HSE06 gives rhombohedral Cs3Ho3US8 in R-3m (remark: 4f levels left out) a calculated band gap of 2.62 eV.

r2SCAN+U predicts that orthorhombic K2NaPuO5 in Immm has a calculated band gap of 1.98 eV.

HSE06 predicts that monoclinic RbBeInCl4 in P2_1/m has a calculated band gap of 4.70 eV.

HSE06 predicts that monoclinic ZrMoO4 in C2/m has a calculated band gap of 1.69 eV.